First-principles data

With GGA-PBE, we obtain for ZrHfN2 in P4/mmm a volume of 11.8 Å³ per atom. Calculations on Cd1 Cu2 Ge1 O4 in #164 with MACE-MPA-0 (machine-learned potential) yield an elastic constant C44 of 17.23 GPa.